First-principles data

| Formula | Space group | System | experiment | Method | Remark | Result |
|---|---|---|---|---|---|---|
| K-Sr-Bi compound KSrBi₂ | C2/m, No. 12 | (001) facet | - | r2SCAN | - | surface energy 0.13 J/m2 |
| Mg₂Zr₃O₈ (magnesium zirconium oxide) | C2/m, No. 12 | - | - | HSE06 | - | calculated band gap 5.45 eV |
| SrPb3S4 | Cmmm | - | - | r²SCAN with spin-orbit coupling | - | inversion energy by r2SCAN (negative if inverted) 0.33 eV |
| Nb₂CuSi₂ (niobium copper silicide) | Immm, No. 71 | (121) facet | - | r2SCAN | - | work function 4.34 eV |
| yttrium zirconate pyrochlore | - | - | Y2Zr2O7 (Fm-3m): formation enthalpy -985.18 kcal/mol (298 K) | r2SCAN | - | energy of formation -3.79 eV/atom |
| HgSnAs₂ (mercury tin arsenide) | P4̄m2, No. 115 | - | - | r²SCAN+rVV10 | - | volume 28.1 Å³/atom |
| ScNb3(PO4)6 | R3 | face: (1 0 4) | - | a learned potential, on slabs that it relaxed and DFT didn't | - | mean surface energy of the equilibrium shape, from slabs that a learned potential relaxed and DFT didn't 1.13 J/m²; share of the equilibrium shape on its main form of face, from slabs that a learned potential relaxed and DFT didn't 52 %; flatness of the equilibrium shape, from slabs that a learned potential relaxed and DFT didn't 1.567; elongation of the equilibrium shape, from slabs that a learned potential relaxed and DFT didn't 1; sphericity of the equilibrium shape, from slabs that a learned potential relaxed and DFT didn't 0.88; share of the equilibrium shape on {104}, from slabs that a learned potential relaxed and DFT didn't 0.00 % |
| Ba-Ag-In compound BaAg₅In | I4̄m2, No. 119 | - | - | r2SCAN | - | energy of formation -0.19 eV/atom |
| ZrCr2Al20 | Fd-3m | - | - | r2SCAN | - | energy of formation -0.11 eV/atom |
| Tb2MgIr2 | C2/c | (010) surface | - | r2SCAN | - | work function 3.50 eV |
| YIr₄B₄ (yttrium iridium boride) | P4₂/n, No. 86 | - | - | r2SCAN | - | density 13.07 g/cm³; energy above competing phases -16 meV/atom; cohesive energy 7.00 eV/atom; states at Fermi level 0.24 per eV per atom |
| ZnNiO2 | R-3m | - | - | r²SCAN+U | - | net moment 0.00 μB/atom |
| Ti-Ag-Al compound Ti₇AgAl₂₄ | P4/mmm, No. 123 | (111) facet | - | r2SCAN | - | surface energy 1.46 J/m2 |
| Ag-Zn-Al compound Ag₂Zn₂Al | C2/c, No. 15 | (201̄) facet | - | r2SCAN | on (20−1), nearest to Al, at a higher saddle than the lowest, with the bond at 1.22 Å | transition-state energy for splitting CO2 in r2SCAN 0.47 eV |
| ScTe₅ (scandium telluride) | Cmcm, No. 63 | - | - | r²SCAN+rVV10 | - | volume 33.5 Å³/atom |
| Y-Au-Zn compound Y₂Au₂Zn₁₅ | R3̄m, No. 166 | (101̄1) facet | - | r2SCAN | - | work function 4.00 eV |
| 1T-chromium ditelluride | P3̄m1, No. 164 | - | - | r²SCAN+U+rVV10 | - | volume 26.3 Å³/atom |
| Sn₇RhFe₈La₈Ca₈O₄₈ | P1, No. 1 | - | - | r²SCAN+U | the magnetic order is undecided | net moment 0.01 μB/atom |
| AuInTe₂ (gold indium telluride) | I4̄2m, No. 121 | - | - | r²SCAN+rVV10 | - | volume 33.5 Å³/atom |
| 1T-titanium(IV) selenide | - | - | density 5.26 g/cm³ (hexagonal) | optB86b-vdW | - | density 5.30 g/cm³; energy above competing phases -32 meV/atom; states at Fermi level 0.32 per eV per atom |
| Nb-Pd-Pt compound NbPd₄Pt₄ | I4/mmm, No. 139 | Sᵢ center | - | r2SCAN | - | binding energy of one added S atom -1.61 eV; volume that one added S atom takes up 20.9 Å³; change of the cell's net moment with one S atom added 0.00 μB |
| NiAl31Bi16P16 | C2 | - | - | r²SCAN+rVV10 | - | energy of formation -0.27 eV/atom |
| BaCdS2 | Pnma | - | - | HSE06 | - | calculated band gap 2.66 eV |
| chalcopyrite SnBeAs₂ | - | gap: HSE06, wavelength: 589, thickness: 500 | - | r²SCAN with independent particles and HSE06's gap, where absorption reaches 1 per μm | by direct transitions alone, 0.72 eV above the indirect gap | photon energy at which absorption reaches 1 per μm 1.98 eV |